Simulation summary

compound	space group	case	functional	remark	ideal compressive strength (first peak of the true stress) [GPa]	engineering compressive strain at the peak stress [%]
AlAs	No. 216	under [110] uniaxial compressive stress	RPBE	not checked against measurements; in r2SCAN an instability sets in before the peak	23.5	17.3